Calculated properties

Crystal, Theory, Remark, Result
a single Bi adatom on Ag(100), r²SCAN+rVV10, this method missed its lab check on barriers, adatom migration barrier for hopping in the most favourable direction 0.662 eV; surface exchange barrier 0.757 eV
adsorbed Co monomer on O-modified Ir(111) (¼ ML O), RPBE, "not checked against measurements; a lower site may have been missed; the adatom is metastable, as it's lower once it enters or rearranges the surface; it may sink or react before it hops; functionals disagree on its spin; the added element's arrangement is assumed", adatom migration barrier for hopping in the most favourable direction 0.935 eV
single Cu adatom on the Al(111) surface whose outermost layer is one-quarter Ag, RPBE, not checked against measurements; the added element's arrangement is assumed, adatom migration barrier for hopping in the most favourable direction 0.310 eV; surface exchange barrier 0.448 eV
S₁/h-BN monolayer (single adatom), HSE06//r²SCAN+rVV10, the same calculation in r2SCAN+rVV10 missed its lab check on barriers; assumes that the spin changes freely along the path, adatom migration barrier for hopping in the most favourable direction 0.558 eV